B2 Nb1 [P6/mmm], Si_Nb defect; RPBE on r²SCAN geometries (remark: not checked against measurements); solution energy (against bulk Si and bulk Nb) 4.59 eV
a free-standing (10-10) film of 4 cation layers cut from hexagonal (P-3m1) La2O3, indexed on a 3.9 × 3.9 × 6.1 Å cell, 2×1 cell, with 2 HF taken up on each face per 48 Å² cell; HSE06 on r²SCAN+rVV10 geometries (remark: not checked against measurements; sensitive to the arrangement of H; the k-mesh can miss a band edge); electron affinity (from the bulk band edge, mean of both faces) 1.29 eV